Relaxed structures from a DFT study of Cl substituting for N at the Σ5 (210)[001] symmetric tilt grain boundary in rock-salt TiN

They can include metastable forms and reference structures, such as a clean host or a free molecule. Learned potentials proposed many of the starting structures, and made any amorphous part.

A periodic cell (ClN63Ti64), relaxed in r2SCAN:
128
Lattice="0 8.4644 8.4644 8.4644 0 8.4644 8.4644 8.4644 0" pbc="T T T"
Ti 0.009 0.009 0.013
Ti 4.218 4.227 0.014
Cl 2.113 2.118 2.12
N 4.227 4.233 2.12
Ti 6.358 4.247 2.121
Ti 8.443 6.339 2.12
Ti 4.248 6.362 2.119
N 6.346 6.35 2.12
Ti 6.334 8.454 2.119
N 8.465 8.468 2.12
Ti 4.219 0.009 4.228
N 4.229 2.118 4.234
Ti 0.009 4.226 4.227
N 2.113 4.234 4.234
Ti 4.218 4.228 4.226
N 6.349 4.237 4.238
N 8.459 6.347 4.238
N 4.232 6.353 4.238
Ti 6.346 6.35 4.249
N 6.343 8.464 4.239
Ti 8.473 8.474 4.226
N 10.578 8.467 4.236
N 8.463 10.582 4.234
Ti 6.352 2.119 4.252
Ti 10.577 6.342 4.254
Ti 2.113 6.363 4.254
Ti 6.335 10.583 4.25
Ti 10.581 10.58 4.488
Ti 8.446 2.117 6.346
N 8.459 4.237 6.348
Ti 10.578 4.251 6.346
Ti 2.113 8.451 6.34
N 4.232 8.464 6.349
Ti 4.245 10.584 6.342
Ti 4.245 2.12 6.358
N 6.346 2.118 6.352
Ti 2.114 4.25 6.364
N 4.232 4.237 6.355
Ti 6.345 4.246 6.351
Ti 4.243 6.349 6.352
N 2.113 6.35 6.352
N 6.346 6.351 6.352
Ti 8.448 6.352 6.352
N 10.578 6.35 6.352
Ti 10.577 8.45 6.359
Ti 6.346 8.455 6.353
N 8.459 8.464 6.355
N 12.697 8.464 6.356
N 6.346 10.583 6.352
Ti 8.446 10.581 6.363
N 10.578 10.583 6.433
N 8.459 12.701 6.355
Ti 2.114 6.338 8.45
Ti 10.577 10.585 8.443
Ti 6.339 2.118 8.453
N 8.462 2.118 8.47
N 6.341 4.237 8.466
Ti 8.472 4.228 8.476
N 10.578 4.234 8.469
N 4.232 6.347 8.466
Ti 6.345 6.351 8.455
N 8.459 6.354 8.466
Ti 10.579 6.359 8.45
N 12.697 6.354 8.466
N 2.114 8.467 8.47
Ti 4.218 8.474 8.477
N 6.349 8.464 8.465
Ti 8.473 8.473 8.477
N 10.578 8.471 8.472
Ti 12.683 8.473 8.476
N 14.807 8.464 8.466
N 4.228 10.583 8.47
Ti 6.356 10.582 8.454
N 8.465 10.582 8.472
N 12.69 10.582 8.472
N 6.348 12.701 8.466
Ti 8.472 12.692 8.476
N 10.578 12.694 8.472
Ti 12.683 12.691 8.477
N 8.459 14.812 8.466
Ti 6.34 4.246 10.586
N 8.464 4.234 10.584
Ti 10.575 4.488 10.58
Ti 4.25 6.342 10.584
N 6.346 6.35 10.584
Ti 8.442 6.359 10.584
N 10.578 6.432 10.585
Ti 10.58 8.443 10.586
N 4.227 8.466 10.584
Ti 6.352 8.455 10.583
N 8.466 8.47 10.585
N 12.69 8.47 10.584
Ti 4.483 10.579 10.586
N 6.428 10.583 10.584
Ti 8.437 10.584 10.582
N 10.578 10.583 10.584
Ti 12.718 10.582 10.586
N 14.727 10.582 10.584
Ti 16.673 10.585 10.582
N 8.466 12.695 10.585
Ti 10.575 12.722 10.583
N 12.689 12.695 10.584
N 10.578 14.734 10.584
Ti 10.581 16.677 10.588
N 8.459 6.354 12.703
N 6.35 8.464 12.703
Ti 8.472 8.474 12.691
N 10.577 8.471 12.696
Ti 12.684 8.473 12.692
N 8.465 10.583 12.696
Ti 10.579 10.581 12.726
N 12.69 10.583 12.697
Ti 8.473 12.692 12.692
N 10.578 12.694 12.696
Ti 12.683 12.692 12.691
N 14.807 12.701 12.703
N 12.697 14.811 12.703
Ti 14.811 14.814 12.713
N 10.578 10.582 14.735
N 8.459 8.464 14.813
N 12.696 12.701 14.813
Ti 14.81 12.71 14.816
Ti 12.708 14.813 14.817
N 14.81 14.815 14.816
Ti 16.913 14.816 14.816
Ti 14.811 16.919 14.818
Ti 10.574 10.585 16.68
Ti 14.81 14.815 16.92

A periodic cell (ClN103Ti104), relaxed in r2SCAN with the first 24 atoms held:
208
Lattice="8.4644 0 0 0 9.4634 0 0 0 26.5286" pbc="T T T"
Ti 2.116 4.108 1.014
Ti 6.348 4.108 1.014
N 0 4.194 0.982
N 4.232 4.194 0.982
Ti 0 8.84 1.014
Ti 4.232 8.84 1.014
N 2.116 8.925 0.982
N 6.348 8.925 0.982
N 2.116 2.374 1.881
N 6.348 2.374 1.881
N 0 7.105 1.881
N 4.232 7.105 1.881
N 0 2.374 24.647
N 4.232 2.374 24.647
N 2.116 7.105 24.647
N 6.348 7.105 24.647
Ti 0 4.108 25.515
Ti 4.232 4.108 25.515
N 2.116 4.194 25.547
N 6.348 4.194 25.547
Ti 2.116 8.84 25.515
Ti 6.348 8.84 25.515
N 0 8.925 25.547
N 4.232 8.925 25.547
Ti 4.233 2.426 2.044
Ti 8.463 2.426 2.044
Ti 2.116 7.157 2.043
Ti 6.348 7.158 2.045
N 0 0.48 2.803
N 4.231 0.481 2.803
Ti 2.115 0.57 2.768
Ti 6.348 0.574 2.775
N 2.116 5.211 2.803
N 6.348 5.213 2.802
Ti 0.001 5.302 2.772
Ti 4.23 5.302 2.771
N 4.232 3.338 3.785
N 8.463 3.338 3.785
Ti 2.116 3.36 3.816
Ti 6.348 3.362 3.816
Ti 0.001 8.088 3.813
N 2.115 8.074 3.786
Ti 4.23 8.089 3.813
N 6.347 8.072 3.784
Ti 0.002 1.401 4.734
N 2.115 1.448 4.728
Ti 4.229 1.401 4.734
N 6.348 1.448 4.728
Ti 2.115 6.139 4.733
Ti 6.348 6.14 4.738
N 0 6.176 4.725
N 4.231 6.176 4.725
N 2.115 4.292 5.706
Ti 4.235 4.271 5.669
N 6.348 4.289 5.711
Ti 8.46 4.272 5.668
N 0 9.023 5.71
Ti 2.115 9.008 5.663
N 4.231 9.023 5.711
Ti 6.347 8.997 5.662
Ti 2.115 2.409 6.628
N 4.231 2.402 6.628
Ti 6.347 2.403 6.622
N 8.463 2.402 6.628
N 2.115 7.127 6.62
Ti 4.232 7.137 6.614
N 6.347 7.128 6.627
Ti 8.462 7.137 6.614
N 2.114 0.506 7.549
N 6.346 0.505 7.537
N 4.232 5.239 7.541
N 8.461 5.239 7.541
Ti 4.236 0.54 7.596
Ti 8.458 0.539 7.596
Ti 2.115 5.239 7.583
Ti 6.346 5.263 7.584
Ti 0.011 3.384 8.541
N 2.114 3.357 8.528
Ti 4.218 3.384 8.541
N 6.347 3.355 8.521
Ti 2.114 8.106 8.522
N 4.234 8.084 8.513
Ti 6.347 8.113 8.519
N 8.459 8.084 8.513
Ti 2.114 1.448 9.389
Ti 6.347 1.42 9.424
Ti 4.229 6.159 9.433
Ti 8.463 6.16 9.433
N 4.235 1.466 9.47
N 8.458 1.466 9.47
N 2.114 6.196 9.456
N 6.346 6.195 9.469
Ti 2.114 4.369 10.416
N 6.346 9.045 10.441
N 2.114 9.072 10.417
N 0.017 4.306 10.499
N 4.21 4.305 10.499
Ti 6.346 4.26 10.476
Ti 0.011 8.985 10.473
Ti 4.217 8.984 10.472
Ti 4.327 2.365 11.225
Ti 8.365 2.365 11.225
Ti 2.114 7.148 11.21
Ti 6.345 7.114 11.21
N 6.346 2.4 11.36
N 4.242 7.17 11.351
N 8.45 7.17 11.351
Ti 2.114 0.546 12.246
Ti 4.231 5.45 12.244
Ti 8.46 5.45 12.244
N 0.014 0.615 12.273
N 4.213 0.615 12.273
Ti 6.347 0.636 12.253
N 6.346 5.356 12.273
N 2.114 5.506 12.271
Cl 2.114 2.912 12.791
N 6.346 0.466 14.243
N 0.001 5.227 14.238
N 4.226 5.227 14.238
N 2.114 0.369 14.276
Ti 4.232 0.543 14.282
Ti 8.46 0.543 14.282
Ti 2.114 5.333 14.278
Ti 6.346 5.321 14.271
N 4.23 2.283 15.155
N 8.462 2.283 15.156
N 2.114 7.04 15.177
N 6.346 7.038 15.164
Ti 2.114 2.247 15.289
Ti 6.346 2.251 15.307
Ti 4.231 6.995 15.321
Ti 8.462 6.995 15.321
Ti 0.004 4.116 16.027
Ti 4.225 4.116 16.027
Ti 6.347 8.849 16.046
N 2.114 4.206 16.067
N 6.346 4.203 16.062
Ti 2.115 8.854 16.051
N 4.232 8.936 16.093
N 8.461 8.936 16.093
Ti 0.003 1.339 17.087
Ti 4.226 1.339 17.087
N 2.115 1.352 17.068
N 6.347 1.36 17.053
Ti 2.114 6.07 17.103
N 4.231 6.087 17.057
Ti 6.347 6.067 17.088
N 8.463 6.087 17.057
N 0 3.263 17.99
Ti 2.114 3.297 18.008
N 4.229 3.263 17.99
Ti 6.347 3.299 18.009
N 2.115 7.988 18.013
Ti 4.231 8.03 18.023
N 6.347 7.993 18.003
Ti 8.462 8.03 18.023
Ti 2.115 0.442 18.932
Ti 6.347 0.449 18.934
Ti 4.231 5.175 18.931
Ti 8.463 5.175 18.931
N 4.231 0.433 18.989
N 8.462 0.433 18.989
N 2.114 5.16 18.989
N 6.346 5.164 18.986
N 2.115 2.332 19.899
Ti 4.231 2.332 19.9
N 6.347 2.333 19.899
Ti 8.463 2.332 19.9
Ti 2.115 7.059 19.904
N 4.231 7.061 19.905
Ti 6.347 7.064 19.904
N 8.463 7.061 19.905
N -0.001 4.231 20.812
N 4.231 4.232 20.812
N 2.115 8.963 20.817
N 6.348 8.964 20.813
Ti 2.115 4.219 20.863
Ti 6.347 4.218 20.865
Ti 4.231 8.951 20.87
Ti 8.463 8.951 20.87
Ti 2.115 1.365 21.788
N 4.231 1.404 21.803
Ti 6.348 1.364 21.786
N 8.463 1.404 21.803
Ti -0.001 6.095 21.787
N 2.115 6.133 21.808
Ti 4.231 6.095 21.787
N 6.347 6.134 21.804
Ti -0.001 3.327 22.711
N 2.115 3.309 22.745
Ti 4.232 3.327 22.711
N 6.347 3.309 22.745
N 4.231 8.04 22.746
N 8.463 8.04 22.747
Ti 2.115 8.06 22.713
Ti 6.348 8.061 22.712
N 2.116 0.462 23.723
N 6.348 0.463 23.723
N -0.001 5.194 23.724
N 4.232 5.194 23.724
Ti 0 0.559 23.76
Ti 4.231 0.56 23.76
Ti 2.115 5.291 23.762
Ti 6.347 5.291 23.761
Ti 2.116 2.414 24.488
Ti 6.348 2.414 24.488
Ti 4.232 7.146 24.488
Ti 8.463 7.146 24.488

A periodic cell (ClN103Ti104), relaxed in r2SCAN with the first 24 atoms held:
208
Lattice="8.4644 0 0 0 9.4634 0 0 0 26.5286" pbc="T T T"
Ti 2.116 4.108 1.014
Ti 6.348 4.108 1.014
N 0 4.194 0.982
N 4.232 4.194 0.982
Ti 0 8.84 1.014
Ti 4.232 8.84 1.014
N 2.116 8.925 0.982
N 6.348 8.925 0.982
N 2.116 2.374 1.881
N 6.348 2.374 1.881
N 0 7.105 1.881
N 4.232 7.105 1.881
N 0 2.374 24.647
N 4.232 2.374 24.647
N 2.116 7.105 24.647
N 6.348 7.105 24.647
Ti 0 4.108 25.515
Ti 4.232 4.108 25.515
N 2.116 4.194 25.547
N 6.348 4.194 25.547
Ti 2.116 8.84 25.515
Ti 6.348 8.84 25.515
N 0 8.925 25.547
N 4.232 8.925 25.547
Ti 0 2.406 2.029
Ti 4.232 2.409 2.034
Ti 2.117 7.143 2.035
Ti 6.347 7.143 2.035
N 0 0.457 2.801
N 4.232 0.458 2.802
Ti 2.114 0.558 2.765
Ti 6.349 0.558 2.764
N 2.116 5.189 2.799
N 6.348 5.19 2.798
Ti 0 5.288 2.756
Ti 4.231 5.289 2.764
Ti 2.115 3.321 3.81
N 4.231 3.3 3.775
Ti 6.348 3.321 3.81
N 8.463 3.297 3.769
N 2.115 8.034 3.777
N 6.348 8.034 3.778
Ti -0.001 8.053 3.809
Ti 4.231 8.054 3.814
Ti -0.001 1.348 4.726
N 2.116 1.392 4.719
Ti 4.231 1.355 4.733
N 6.347 1.392 4.719
Ti 2.114 6.081 4.72
N 4.231 6.128 4.722
Ti 6.349 6.08 4.72
N 8.463 6.124 4.716
N 2.117 4.214 5.701
Ti 4.232 4.204 5.652
N 6.346 4.214 5.701
Ti 8.463 4.205 5.654
Ti 2.116 8.933 5.658
Ti 6.346 8.933 5.659
N 4.232 8.954 5.712
N 8.463 8.953 5.705
Ti 2.12 2.309 6.623
N 4.231 2.319 6.619
Ti 6.342 2.309 6.623
N 8.463 2.317 6.61
N 2.118 7.049 6.611
Ti 4.231 7.048 6.621
N 6.343 7.049 6.61
Ti 8.463 7.058 6.618
N 2.116 0.419 7.537
N 6.344 0.419 7.536
N 4.23 5.143 7.528
N 8.463 5.127 7.494
Ti 4.231 0.44 7.585
Ti 8.463 0.45 7.582
Ti 2.124 5.159 7.567
Ti 6.337 5.159 7.566
N 2.117 3.237 8.525
N 6.344 3.237 8.525
Ti 4.231 3.279 8.501
Ti 8.463 3.26 8.498
Ti 2.121 8.027 8.502
N 4.23 7.973 8.517
Ti 6.34 8.027 8.503
N 8.463 7.969 8.494
Ti 2.095 1.302 9.447
Ti 6.365 1.301 9.448
Ti 4.231 6.037 9.431
Ti 8.461 5.964 9.379
N 2.122 6.054 9.434
N 6.339 6.054 9.434
N 4.231 1.348 9.473
N 8.463 1.342 9.47
Ti 8.462 8.771 10.332
N 4.23 4.196 10.449
N 8.462 4.153 10.443
Ti 2.12 4.087 10.484
Ti 6.341 4.087 10.484
Ti 4.23 8.832 10.463
N 2.094 8.917 10.502
N 6.366 8.917 10.503
N 8.462 6.879 11.141
Ti 4.23 2.27 11.204
Ti 8.462 2.274 11.208
Ti 2.113 6.952 11.162
Ti 6.347 6.952 11.162
N 4.229 7.015 11.349
N 2.112 2.281 11.378
N 6.347 2.281 11.378
Ti 8.462 5.264 12.231
N 4.23 0.493 12.309
Ti 2.209 0.576 12.277
Ti 6.25 0.576 12.277
N 2.109 5.224 12.291
N 6.351 5.224 12.291
Ti 4.23 5.309 12.262
Cl -0.001 8.321 13.136
N 2.107 0.668 14.272
Ti 4.23 0.703 14.332
N 6.353 0.668 14.272
N 8.462 5.334 14.268
Ti 2.104 5.415 14.3
N 4.23 5.35 14.26
Ti 6.356 5.415 14.3
Ti 8.462 0.767 14.427
N 4.23 2.444 15.187
N 8.462 2.512 15.226
N 2.121 7.163 15.179
N 6.339 7.163 15.18
Ti 2.115 2.403 15.341
Ti 6.346 2.403 15.342
Ti 4.23 7.108 15.325
Ti 8.463 7.16 15.302
Ti 4.231 4.253 16.064
Ti 8.463 4.283 16.075
N 2.116 4.35 16.104
N 6.345 4.35 16.104
Ti 2.118 8.986 16.064
Ti 6.343 8.986 16.064
N 4.23 9.065 16.091
N 8.463 9.096 16.135
N 2.117 1.484 17.083
Ti 4.231 1.47 17.123
N 6.344 1.484 17.084
Ti 8.463 1.487 17.146
Ti 2.105 6.199 17.106
N 4.231 6.211 17.069
Ti 6.356 6.199 17.106
N 8.463 6.214 17.092
Ti 2.115 3.415 18.033
N 4.231 3.375 18.022
Ti 6.346 3.415 18.034
N 8.463 3.385 18.034
N 2.116 8.106 18.019
Ti 4.231 8.14 18.019
N 6.346 8.105 18.02
Ti 8.463 8.15 18.014
Ti -0.001 5.273 18.95
Ti 4.231 5.276 18.945
Ti 2.117 0.543 18.955
N 4.231 0.526 19.003
Ti 6.345 0.543 18.955
N 8.463 0.528 19.012
N 2.115 5.264 19.004
N 6.347 5.264 19.004
N 2.116 2.416 19.917
Ti 4.231 2.417 19.92
N 6.347 2.416 19.917
Ti 8.463 2.417 19.921
Ti 2.116 7.145 19.92
N 4.231 7.148 19.91
Ti 6.346 7.144 19.92
N 8.463 7.149 19.912
N -0.001 4.303 20.833
N 4.232 4.303 20.826
N 2.115 9.033 20.828
N 6.348 9.033 20.828
Ti 2.115 4.288 20.882
Ti 6.347 4.288 20.882
Ti 4.231 9.019 20.877
Ti 8.463 9.02 20.881
Ti 2.116 1.42 21.8
Ti 6.346 1.42 21.8
N -0.001 1.456 21.815
N 4.231 1.456 21.811
N 2.115 6.189 21.811
Ti 4.231 6.152 21.797
N 6.348 6.188 21.811
Ti 8.463 6.152 21.804
Ti -0.001 3.366 22.718
Ti 4.232 3.367 22.718
Ti 2.115 8.098 22.715
Ti 6.348 8.098 22.715
N 2.116 3.348 22.753
N 6.347 3.349 22.753
N 4.231 8.08 22.752
N 8.463 8.08 22.753
N 2.116 0.485 23.731
N 6.348 0.485 23.732
N 0 5.215 23.733
N 4.232 5.216 23.731
Ti 4.231 0.572 23.764
Ti 8.463 0.57 23.765
Ti 2.115 5.304 23.762
Ti 6.348 5.303 23.761
Ti 2.116 2.429 24.489
Ti 6.348 2.429 24.489
Ti 0 7.16 24.489
Ti 4.232 7.16 24.489

A periodic cell (ClN103Ti104), relaxed in r2SCAN with the first 24 atoms held:
208
Lattice="8.4644 0 0 0 9.4634 0 0 0 26.5286" pbc="T T T"
Ti 2.116 4.108 1.014
Ti 6.348 4.108 1.014
N 0 4.194 0.982
N 4.232 4.194 0.982
Ti 0 8.84 1.014
Ti 4.232 8.84 1.014
N 2.116 8.925 0.982
N 6.348 8.925 0.982
N 2.116 2.374 1.881
N 6.348 2.374 1.881
N 0 7.105 1.881
N 4.232 7.105 1.881
N 0 2.374 24.647
N 4.232 2.374 24.647
N 2.116 7.105 24.647
N 6.348 7.105 24.647
Ti 0 4.108 25.515
Ti 4.232 4.108 25.515
N 2.116 4.194 25.547
N 6.348 4.194 25.547
Ti 2.116 8.84 25.515
Ti 6.348 8.84 25.515
N 0 8.925 25.547
N 4.232 8.925 25.547
Ti 0 2.418 2.035
Ti 4.232 2.42 2.038
Ti 2.116 7.151 2.038
Ti 6.348 7.151 2.038
N 0 0.474 2.804
N 4.232 0.47 2.804
Ti 2.115 0.558 2.757
Ti 6.348 0.559 2.757
N 2.117 5.201 2.8
N 6.347 5.201 2.801
Ti 4.232 5.293 2.764
Ti 8.463 5.298 2.767
Ti 2.12 3.332 3.811
N 4.232 3.323 3.779
Ti 6.343 3.332 3.811
N 8.463 3.325 3.768
Ti -0.001 8.069 3.805
N 2.115 8.053 3.775
Ti 4.232 8.071 3.813
N 6.348 8.053 3.775
N 2.119 1.423 4.714
Ti 4.231 1.382 4.737
N 6.343 1.423 4.714
Ti 8.463 1.393 4.75
Ti 2.123 6.114 4.741
Ti 6.34 6.115 4.74
N 4.231 6.153 4.717
N 8.463 6.157 4.705
Ti 4.231 4.247 5.649
Ti 8.463 4.261 5.64
Ti 2.119 8.983 5.64
Ti 6.343 8.983 5.64
N 2.116 4.258 5.707
N 6.347 4.258 5.707
N -0.001 8.989 5.692
N 4.231 8.988 5.707
N 8.463 2.337 6.575
Ti 2.127 2.369 6.613
N 4.231 2.357 6.624
Ti 6.335 2.368 6.613
N 2.117 7.09 6.617
Ti 4.231 7.09 6.606
N 6.345 7.09 6.617
Ti 8.463 7.087 6.576
N 2.12 0.469 7.53
N 6.34 0.469 7.53
N 4.23 5.193 7.541
N 8.463 5.203 7.537
Ti 4.231 0.468 7.593
Ti 8.462 0.454 7.595
Ti 2.103 5.199 7.601
Ti 6.358 5.198 7.602
Ti 8.463 3.24 8.334
N 2.106 3.301 8.549
Ti 4.23 3.317 8.505
N 6.355 3.301 8.549
N 4.231 8.027 8.516
Ti 2.139 8.06 8.494
Ti 6.322 8.062 8.493
N 8.463 8.08 8.473
Ti 8.462 6.329 9.341
Ti 2.102 1.38 9.44
Ti 6.357 1.38 9.44
N 8.462 1.381 9.449
Ti 4.229 6.143 9.427
N 4.23 1.386 9.475
N 2.103 6.119 9.481
N 6.356 6.118 9.481
Ti 8.463 8.913 10.443
N 2.121 8.979 10.432
N 6.338 8.978 10.432
Ti 2.334 4.137 10.526
Ti 6.125 4.135 10.527
N 4.229 4.243 10.485
Ti 4.23 8.893 10.477
Cl 8.461 4.273 10.553
Ti 4.23 2.257 11.241
Ti 2.106 7.044 11.214
Ti 6.353 7.044 11.214
Ti 8.462 2.085 11.28
N 2.114 2.311 11.401
N 6.346 2.311 11.402
N 4.23 7.09 11.371
N 8.462 7.167 11.37
N 8.462 0.442 12.324
N 4.23 0.478 12.305
Ti 2.148 0.567 12.273
Ti 6.311 0.567 12.272
N 2.094 5.296 12.315
N 6.366 5.296 12.315
Ti 4.229 5.38 12.29
Ti 8.462 5.574 12.473
N 2.117 0.552 14.274
Ti 4.229 0.631 14.31
N 6.342 0.552 14.274
Ti 8.462 0.609 14.308
N 4.23 5.295 14.281
Ti 2.135 5.377 14.325
Ti 6.325 5.376 14.324
N 8.462 5.288 14.355
N 4.23 2.373 15.168
N 8.462 2.367 15.171
N 2.121 7.106 15.2
N 6.338 7.106 15.199
Ti 2.109 2.323 15.333
Ti 6.351 2.323 15.333
Ti 4.23 7.064 15.352
Ti 8.462 7.076 15.357
Ti 4.231 4.181 16.066
Ti 8.463 4.191 16.071
N 2.118 4.269 16.108
N 6.342 4.268 16.108
Ti 2.12 8.916 16.067
Ti 6.341 8.916 16.067
N 4.23 9.009 16.102
N 8.462 9.009 16.107
N 2.115 1.42 17.075
Ti 4.23 1.403 17.107
N 6.347 1.42 17.075
Ti 8.462 1.398 17.107
Ti 2.111 6.13 17.121
Ti 6.35 6.13 17.121
N 8.463 6.15 17.092
N 4.231 6.151 17.084
Ti 2.115 3.35 18.038
N 4.231 3.317 18.016
Ti 6.346 3.35 18.038
N 8.463 3.314 18.024
N 2.115 8.051 18.023
Ti 4.231 8.087 18.04
N 6.346 8.051 18.023
Ti 8.463 8.088 18.04
Ti 2.114 0.497 18.95
N 4.23 0.482 19.003
Ti 6.348 0.497 18.95
N 8.463 0.482 19.006
N 2.115 5.21 19.008
Ti 4.231 5.225 18.954
N 6.346 5.21 19.008
Ti 8.463 5.226 18.959
N 2.115 2.373 19.917
Ti 4.231 2.372 19.916
N 6.347 2.373 19.917
Ti 8.463 2.371 19.921
Ti 2.116 7.106 19.92
N 4.231 7.105 19.918
Ti 6.346 7.106 19.92
N 8.463 7.105 19.919
N -0.001 4.265 20.831
N 4.232 4.266 20.829
N 2.115 9 20.827
N 6.348 9 20.827
Ti 2.115 4.252 20.88
Ti 6.348 4.252 20.88
Ti 4.231 8.983 20.882
Ti 8.463 8.983 20.883
Ti 2.116 1.393 21.795
N 4.231 1.429 21.814
Ti 6.347 1.393 21.795
N 8.463 1.428 21.816
Ti 4.231 6.124 21.797
Ti 8.463 6.123 21.8
N 2.115 6.161 21.814
N 6.347 6.161 21.814
Ti -0.001 3.346 22.72
Ti 4.232 3.346 22.72
Ti 2.116 8.079 22.72
Ti 6.347 8.079 22.72
N 2.115 3.328 22.754
N 6.347 3.328 22.755
N 4.231 8.06 22.754
N 8.463 8.06 22.754
N 2.116 0.474 23.729
N 6.348 0.474 23.729
N 0 5.205 23.731
N 4.232 5.206 23.73
Ti 4.231 0.565 23.767
Ti 8.463 0.565 23.767
Ti 2.115 5.296 23.766
Ti 6.347 5.296 23.766
Ti 2.116 2.42 24.492
Ti 6.348 2.42 24.492
Ti 0 7.153 24.491
Ti 4.232 7.152 24.491

A slab (ClN103Ti104), relaxed in r2SCAN with the first 24 atoms held:
208
Lattice="8.4644 0 0 0 9.4634 0 0 0 37.59" pbc="T T F"
N 0.002 2.404 16.917
N 4.234 2.404 16.917
N 2.118 7.136 16.917
N 6.35 7.136 16.917
Ti 0.002 4.137 17.78
Ti 4.234 4.137 17.78
N 2.118 4.226 17.819
N 6.35 4.226 17.819
Ti 2.118 8.869 17.78
Ti 6.35 8.869 17.78
N 0.002 8.958 17.819
N 4.234 8.958 17.819
Ti 2.118 4.101 19.817
Ti 6.35 4.101 19.817
N 0.002 4.18 19.779
N 4.234 4.18 19.779
Ti 0.002 8.833 19.817
Ti 4.234 8.833 19.817
N 2.118 8.911 19.779
N 6.35 8.911 19.779
N 2.118 2.36 20.672
N 6.35 2.36 20.672
N 0.002 7.091 20.672
N 4.234 7.091 20.672
N 2.12 0.584 6.494
N 6.352 0.584 6.494
N 0.004 5.316 6.495
N 4.236 5.316 6.495
Ti 0.004 0.618 6.674
Ti 4.236 0.618 6.674
Ti 2.12 5.35 6.674
Ti 6.352 5.35 6.674
N 0.004 2.353 7.43
N 4.236 2.353 7.43
N 2.12 7.085 7.43
N 6.352 7.085 7.43
Ti 2.119 2.285 7.564
Ti 6.352 2.285 7.564
Ti 0.003 7.017 7.564
Ti 4.236 7.017 7.564
Ti 0.004 4.173 8.279
Ti 4.236 4.173 8.279
N 2.119 4.289 8.341
N 6.352 4.289 8.341
Ti 2.12 8.905 8.279
Ti 6.352 8.905 8.279
N 0.003 9.021 8.341
N 4.236 9.021 8.341
N 2.119 1.426 9.331
N 6.352 1.426 9.331
N 0.003 6.158 9.331
N 4.236 6.158 9.331
Ti 0.003 1.433 9.385
Ti 4.235 1.433 9.385
Ti 2.119 6.165 9.385
Ti 6.351 6.165 9.385
Ti 2.119 3.395 10.249
Ti 6.352 3.395 10.249
Ti 0.003 8.126 10.249
Ti 4.235 8.126 10.249
N 0.003 3.34 10.267
N 4.235 3.34 10.267
N 2.119 8.072 10.268
N 6.351 8.072 10.268
Ti 2.119 0.504 11.206
Ti 6.351 0.504 11.206
Ti 0.003 5.236 11.206
Ti 4.235 5.236 11.206
N 0.003 0.5 11.26
N 4.235 0.5 11.26
N 2.119 5.231 11.26
N 6.351 5.231 11.26
Ti 0.003 2.392 12.173
N 2.119 2.396 12.163
Ti 4.235 2.393 12.173
N 6.351 2.396 12.163
N 0.003 7.128 12.162
Ti 2.119 7.124 12.173
N 4.235 7.128 12.162
Ti 6.351 7.124 12.173
N 0.003 4.29 13.082
Ti 2.119 4.28 13.138
N 4.235 4.29 13.082
Ti 6.351 4.28 13.138
Ti 0.003 9.012 13.138
N 2.119 9.022 13.082
Ti 4.235 9.012 13.138
N 6.351 9.022 13.082
Ti 2.118 1.411 14.069
Ti 6.351 1.411 14.069
N 0.002 1.458 14.07
N 4.234 1.458 14.07
Ti 0.002 6.143 14.069
Ti 4.234 6.143 14.069
N 2.118 6.189 14.07
N 6.35 6.189 14.07
Ti 0.002 3.374 14.971
N 2.118 3.354 15.014
Ti 4.234 3.374 14.971
N 6.351 3.354 15.014
N 0.002 8.086 15.014
Ti 2.118 8.105 14.971
N 4.234 8.086 15.014
Ti 6.35 8.105 14.971
N 2.118 0.5 15.995
N 6.35 0.5 15.995
Ti 0.002 0.594 16.032
Ti 4.234 0.594 16.032
N 0.002 5.231 15.995
N 4.234 5.232 15.995
Ti 2.118 5.326 16.032
Ti 6.35 5.326 16.032
Ti 2.118 2.451 16.755
Ti 6.35 2.451 16.755
Ti 0.002 7.183 16.755
Ti 4.234 7.183 16.755
Ti 0.001 2.411 20.836
Ti 4.234 2.41 20.837
Ti 2.117 7.143 20.838
Ti 6.35 7.143 20.838
N 0.002 0.456 21.599
N 4.234 0.456 21.598
Ti 2.117 0.555 21.564
Ti 6.351 0.555 21.564
N 2.117 5.188 21.597
N 6.35 5.188 21.597
Ti 0.002 5.286 21.563
Ti 4.234 5.285 21.564
N 0.002 3.311 22.579
Ti 2.116 3.329 22.625
N 4.234 3.311 22.578
Ti 6.351 3.329 22.624
N 2.118 8.042 22.58
N 6.351 8.042 22.579
Ti 0.002 8.057 22.617
Ti 4.234 8.061 22.623
Ti 0.002 1.365 23.522
N 2.118 1.413 23.523
Ti 4.234 1.369 23.522
N 6.35 1.413 23.524
N 0.002 6.146 23.532
Ti 2.117 6.097 23.52
N 4.234 6.146 23.526
Ti 6.351 6.097 23.52
Ti 0.002 4.234 24.453
N 2.118 4.247 24.513
Ti 4.235 4.236 24.456
N 6.351 4.247 24.513
N 0.002 8.977 24.51
Ti 2.115 8.966 24.451
N 4.234 8.979 24.51
Ti 6.354 8.966 24.451
Ti 2.123 2.346 25.422
Ti 6.346 2.346 25.422
N 0.002 2.356 25.428
N 4.234 2.355 25.428
Ti 0.002 7.088 25.429
N 2.121 7.083 25.427
Ti 4.236 7.076 25.421
N 6.348 7.082 25.427
N 2.119 0.456 26.334
N 6.35 0.456 26.334
N 0.003 5.179 26.344
N 4.235 5.185 26.334
Ti 0.002 0.478 26.395
Ti 4.235 0.468 26.377
Ti 2.118 5.19 26.387
Ti 6.351 5.19 26.387
Ti 0.003 3.328 27.344
N 2.118 3.291 27.333
Ti 4.234 3.349 27.338
N 6.351 3.291 27.333
N 0.003 8.017 27.312
N 4.235 8.02 27.31
Ti 2.128 8.086 27.343
Ti 6.342 8.085 27.343
Ti 2.106 1.374 28.228
Ti 6.364 1.375 28.228
Ti 0.003 6.103 28.226
Ti 4.235 6.114 28.211
N 0.003 1.384 28.268
N 4.235 1.39 28.252
N 2.118 6.112 28.263
N 6.353 6.111 28.263
Ti 0.003 8.837 29.149
Ti 4.235 8.855 29.249
Ti 2.116 4.118 29.333
Ti 6.355 4.118 29.333
N 0.003 4.207 29.274
N 4.235 4.252 29.25
N 2.119 8.979 29.272
N 6.352 8.979 29.272
Ti 0.003 2.257 30.036
Ti 4.235 2.277 30.002
Ti 2.112 6.984 30.032
Ti 6.357 6.984 30.031
N 2.122 2.303 30.185
N 6.349 2.303 30.185
N 4.235 7.049 30.159
N 0.003 7.085 30.187
Ti 0.003 5.33 30.928
Ti 4.236 5.32 30.922
Ti 2.273 0.564 30.96
Ti 6.199 0.564 30.96
N 4.236 0.535 31.088
N 2.12 5.283 31.097
N 6.351 5.283 31.097
Cl 0.003 0.889 32.282
